{"formula": "Ga1 In1 Se2", "case": "sheet, ε_biax = +1% in plane", "xc": "GGA-PBEsol", "mean distance to the nearest neighbour [Å]": 2.521, "height between the outermost atoms [Å]": 5.247, "shortest distance from Ga to its first shell of neighbours [Å]": 2.475, "longest distance from Ga to its first shell of neighbours [Å]": 2.500}
{"formula": "Ba1 O9 Sr2 Zr3", "sg": "P3̄m1", "case": "cell parameters taken from BaSr₂Ti₃O₉", "xc": "r²SCAN", "mean distance to the nearest neighbour [Å]": 2.126, "mean distance from the Zr site to its 6 nearest neighbours [Å]": 1.971}
{"formula": "Mo1 S4 W1", "case": "sheet, in-plane uniaxial ε = +4.5%, ⊥ shortest lattice translation, other dimensions kept constant", "xc": "GGA-PBE", "mean distance to the nearest neighbour [Å]": 2.422, "height between the outermost atoms [Å]": 3.088, "shortest distance from S to its first shell of neighbours [Å]": 2.421, "longest distance from S to its first shell of neighbours [Å]": 2.466}
{"formula": "Nb1 S4 Sn1", "sg": "P2/m", "case": "-2.25% strain along the [010] axis, no transverse cell relaxation", "xc": "PBE+D3(BJ)", "mean distance to the nearest neighbour [Å]": 2.487, "shortest distance from S to its first shell of neighbours [Å]": 2.472, "longest distance from S to its first shell of neighbours [Å]": 2.634}
{"formula": "MnCoNi6", "sg": "P4/mmm", "case": "-1.5% uniaxial strain along [001], other dimensions held", "xc": "GGA-PBE", "mean distance to the nearest neighbour [Å]": 2.475, "shortest distance from Mn to its first shell of neighbours [Å]": 2.507, "longest distance from Mn to its first shell of neighbours [Å]": 2.520}
{"formula": "GeSb2Te4", "case": "sheet", "xc": "GGA-PBEsol", "mean distance to the nearest neighbour [Å]": 2.952, "height between the outermost atoms [Å]": 10.94, "lattice constant a [Å]": 4.193, "mean distance from the Sb site to its 6 nearest neighbours [Å]": 3.060}
{"formula": "In1 Sb3 Se3 Te3", "sg": "Cm", "case": "cell parameters taken from BiSb₃Se₃Te₃", "xc": "PBE+D3(BJ)", "mean distance to the nearest neighbour [Å]": 2.763, "mean distance from the In site to its 5 nearest neighbours [Å]": 2.831}
{"formula": "Ge1 Sc2 Te4", "case": "sheet, uniaxial ε = +0.8% along the shortest lattice translation", "xc": "GGA-PBEsol", "mean distance to the nearest neighbour [Å]": 2.861, "height between the outermost atoms [Å]": 10.25, "shortest distance from Te to its first shell of neighbours [Å]": 2.810, "longest distance from Te to its first shell of neighbours [Å]": 3.040, "transverse strain in the plane [%]": -0.177}
{"formula": "TaNbAsP", "sg": "Imm2", "case": "+2% biaxial strain in the (001) plane, other dimensions held", "xc": "GGA-PBE", "mean distance to the nearest neighbour [Å]": 2.597, "shortest distance from As to its first shell of neighbours [Å]": 2.655, "longest distance from As to its first shell of neighbours [Å]": 2.655}
{"formula": "Sr2AlNbO6", "sg": "P4/mmm", "case": "on the lattice of Sr2RuNbO6", "xc": "GGA-PBE", "mean distance to the nearest neighbour [Å]": 2.129, "mean distance from the Al site to its 6 nearest neighbours [Å]": 2.011}
{"formula": "Ba1 Cr1 Sb2", "sg": "I4/mmm", "case": "-2.25% strain along the [001] axis, no transverse cell relaxation", "xc": "GGA-PBEsol", "mean distance to the nearest neighbour [Å]": 2.965, "shortest distance from Cr to its first shell of neighbours [Å]": 2.682, "longest distance from Cr to its first shell of neighbours [Å]": 3.046}
{"formula": "ZrMoN2", "sg": "R-3m", "case": "on the lattice of TiMoN2", "xc": "GGA-PBE", "mean distance to the nearest neighbour [Å]": 2.135, "mean distance from the Zr site to its 6 nearest neighbours [Å]": 2.163}
{"formula": "Pb2TiSnO6", "sg": "Pmm2", "case": "+1% uniaxial strain along [100], other dimensions held", "xc": "GGA-PBE", "mean distance to the nearest neighbour [Å]": 2.064, "shortest distance from Pb to its first shell of neighbours [Å]": 2.511, "longest distance from Pb to its first shell of neighbours [Å]": 2.906}
{"formula": "Fe1 Mn1 Ni1 Pt1", "sg": "Pmmm", "case": "-2.4% (001) biaxial strain, out-of-plane dimension fixed", "xc": "GGA-PBEsol", "mean distance to the nearest neighbour [Å]": 2.519, "shortest distance from Pt to its first shell of neighbours [Å]": 2.519, "longest distance from Pt to its first shell of neighbours [Å]": 2.565}
{"formula": "Ba1 Ca1 O6 Sn2", "sg": "P4/mmm", "case": "cell parameters taken from BaPbSn₂O₆", "xc": "GGA-PBEsol", "mean distance to the nearest neighbour [Å]": 2.206, "mean distance from the Ca site to its 12 nearest neighbours [Å]": 2.857}
{"formula": "Na4TiP2O9", "sg": "Cmme", "case": "+4.5% shear strain between [010] and [100]", "xc": "GGA-PBEsol", "mean distance to the nearest neighbour [Å]": 1.772, "shortest distance from P to its first shell of neighbours [Å]": 1.524, "longest distance from P to its first shell of neighbours [Å]": 1.581}